Calculated properties

- Hg₃Zn₅S₅Se₃ in P3m1, biaxial ε∥ = +1.2%, (0001) plane: r²SCAN lowest ω_opt(Γ) (< 0 if imaginary) 11.95 1/cm
- tetragonal SrCuO₂, biaxial ε∥ = +1.6%, (001) plane: r²SCAN lowest ω_opt(Γ) (< 0 if imaginary) 148.4 1/cm
- ScInN₂ in R3̄m, P = 4 GPa: LDA calculated band-gap energy 1.79 eV
- GePtS₃Se in C2/m: PBEsol (remark: without LO-TO splitting) highest phonon wavenumber at q = 0 (without LO–TO splitting) 348 1/cm
- HfAu2 in I4/mmm: PBEsol average DOS within approximately ±0.2 eV of the Fermi level 0.481 states/eV per atom, Fermi-surface average of vF 3.067 10⁵ m/s
- PdPt₂Bi₂ in R3̄m, biaxial ε∥ = -2%, (0001) plane: HSE06 calculated band-gap energy 0.00 eV
- GaAlAsSb in P3m1, biaxial ε∥ = -2.4%, (0001) plane: PET-OMat-S (machine-learned potential) strain energy per atom 12.84 meV per atom, average in-plane stress (tensile positive) -3.326 GPa
- RbTl₃In₄Se₄ in Cm: AM05 (remark: doubtful: it includes the strain energy of another functional's geometry) formation energy -0.43 eV per atom
- Ta₂W₃Ti₂ in R3̄m: PBEsol incompressibility 220 GPa
- Pt4Si3Ge in Pm, -1% uniaxial strain along [001]: r²SCAN+rVV10 calculated band-gap energy 0.00 eV
- Pb₂Sn₂SeTe₃ in R3̄m: LDA calculated lowest direct bandgap 0.184 eV
- NiCu2Sn4 in C2/m, +1% uniaxial strain along [001]: PBEsol (remark: without LO-TO splitting) highest phonon wavenumber at q = 0 (without LO–TO splitting) 229 1/cm
- BeZn₅S₃Te₃ in P3m1: r²SCAN electron band mass 0.19 m_0
- Zr₂PbGeS₆Se₂ in Cm, P = 6 GPa: rVV10 (remark: without LO-TO splitting) highest phonon wavenumber at q = 0 (without LO–TO splitting) 494 1/cm
- BaSn₂N₂ in R3̄m: vdW-DF2 (remark: doubtful: it relaxed to a cell whose proportions differ from the given one's by over 8%) V/N 23.6 Å3/atom
- Y₂ZnIn in P4/mmm, uniaxially strained by +2.4% along [001], zero transverse strain: HSE06 average DOS within approximately ±0.2 eV of the Fermi level 0.541 states/eV per atom, Fermi-surface average of vF 4.670 10⁵ m/s, strain energy per atom 4.514 meV per atom, tension-positive uniaxial stress 2.242 GPa